First-principles data

Compound; System; Theory; Remark; Result
hydroxylated α-Al2O3(0001) (15.3 bridging OH/nm²); "C atom (in a molecule with no bond to the surface; bonded to H, 2 C and Pt; one of 4 alike) of intact adsorbed Pt(MeCp)Me3, adsorbed at a surface density of 0.73 × 10¹⁴ per cm²"; HSE06 ΔSCF on r2SCAN+rVV10 geometries; its lab check passed, but had no case like this; core-level C 1s binding energy (from the vacuum level of the adsorbate-free surface, calibrated to one measured line) 289.38 eV
surface-hydroxylated m-HfO2(-111) (2.3 OH_t and 2.3 OH_br per nm²); "C atom (bonded to 3 H and C; one of 2 alike) of intact adsorbed SiH3(NEt2), adsorbed at a surface density of 0.76 × 10¹⁴ per cm²"; PBEsol ΔSCF on r2SCAN+rVV10 geometries; its lab check passed, but had no case like this; core-level C 1s binding energy (from the vacuum level of the adsorbate-free surface, calibrated to one measured line) 289.52 eV
α-cristobalite SiO2(101) with 4.9 single silanols per nm²; "C atom (in C4H12NO3Si; bonded to N and 3 C) of the adsorbed product of the step O-SiH2(NHtBu)* + O3 → O-SiH(NHtBu)(OOOH)* (earlier: SiH2(NHtBu)2 binds at O-H and loses NHtBu as tBuNH2), coverage 0.61 per nm²"; HSE06 ΔSCF on r2SCAN+rVV10 geometries; "its lab check passed, but had no case like this; the product may have lower forms"; core-level C 1s binding energy (from the vacuum level of the adsorbate-free surface, calibrated to one measured line) 291.71 eV
bare, unpassivated (-111) surface of the monoclinic polymorph of ZrO2; C atom (bonded to 2 O, and to O and Zr of the surface) of intact adsorbed CO2, adsorbed at a surface density of 0.75 × 10¹⁴ per cm²; PBEsol ΔSCF on r2SCAN+rVV10 geometries; "its lab check passed, but had no case like this; less sure, as electrons probably drifted into a level that the hole pulls down"; core-level C 1s binding energy (from the vacuum level of the adsorbate-free surface, calibrated to one measured line) 294.36 eV
uncovered (111) face of copper; C atom (bonded to 3 H and N) of intact adsorbed HNEtMe, adsorbed at a surface density of 1.14 × 10¹⁴ per cm²; RPBE ΔSCF on r2SCAN+rVV10 geometries; its lab check passed, but had no case like this; core-level C 1s binding energy (from the Fermi level, calibrated to one measured line) 285.81 eV
β-Si3N4(0001) with 6.0 NH2 and 6.0 NH per nm²; "C atom (in a molecule with no bond to the surface; bonded to 3 H and C; one of 9 alike) of intact adsorbed Ta(NtBu)(NEt2)3, coverage 0.67 per nm²"; r2SCAN ΔSCF on r2SCAN+rVV10 geometries; its lab check passed, but had no case like this; core-level C 1s binding energy (from the vacuum level of the adsorbate-free surface, calibrated to one measured line) 289.13 eV
clean (110)-oriented RuAl surface; "C atom (bonded to H and 2 C, and to Al and Ru of the surface; one of 2 alike) of intact adsorbed (benzene)(1,3-cyclohexadiene)ruthenium, adsorbed at a surface density of 1.00 × 10¹⁴ per cm²"; r2SCAN ΔSCF on r2SCAN+rVV10 geometries; "its lab check passed, but had no case like this; partly dissociated, with a bond stretched by over 18%; at best metastable, as a reacted form is lower"; core-level C 1s binding energy (from the Fermi level, calibrated to one measured line) 284.52 eV
hydroxylated (001) face of anatase-phase TiO2 bearing 4.7 terminal OH groups per square nanometer; C atom (bonded to H, O and C) of intact adsorbed MeCHO, adsorbed at a surface density of 0.78 × 10¹⁴ per cm²; HSE06 ΔSCF on r2SCAN+rVV10 geometries; "the real surface's full reconstruction is left out; at best metastable, as a reacted form is lower; less sure, as electrons probably drifted into a level that the hole pulls down"; core-level C 1s binding energy (from the vacuum level of the adsorbate-free surface, calibrated to one measured line) 293.74 eV
uncovered (0001) face of cobalt; C atom (bonded to 2 O and C, and to Co of the surface) of intact adsorbed CF3COOH, adsorbed at a surface density of 1.19 × 10¹⁴ per cm²; PBEsol ΔSCF on r2SCAN+rVV10 geometries; its lab check passed, but had no case like this; core-level C 1s binding energy (from the Fermi level, calibrated to one measured line) 286.59 eV